Calculated properties

## hexagonal beta-CuCNS, Si substituting for N, substitution level 1/8
r²SCAN results
substitution energy: 3.44 eV

## Rb2LiAsO4 in Cmc21, F substituting for O (site 3 of 3), substitution level 1/24
HSE06 results
substitution energy: 0.19 eV

## CaSnO3 in Pnma, Se substituting for O (next to 2 Ca and 2 Sn), substitution level 1/24
PBEsol results
substitution energy: 4.69 eV

## CsBeBr3 in R3m, Se substituting for Br, substitution level 1/27
r²SCAN+D3(BJ)-ATM results
substitution energy: 2.63 eV

## ilmenite-type ZnGeO3 in R-3, Te substituting for Zn, 1 in 8
PET-MAD-S 1.6 (machine-learned potential) results
substitution energy: 6.22 eV

## PdAl2 in Fm-3m, In substituting for Al, substitution level 1/32
r²SCAN+rVV10+SOC results
remark: doubtful: it includes the strain energy of another functional's geometry
substitution energy: 0.49 eV

## Mg2Ga9Al in P4/mmm, Zn substituting for Ga (site 1 of 4), substitution level 1/18
PBEsol results
substitution energy: 0.08 eV

## Pb7STe6 in C2/m, Na substituting for Pb (site 4 of 4), 1 in 21
SCAN+rVV10 results
remark: doubtful: it includes the strain energy of another functional's geometry
substitution energy: -0.64 eV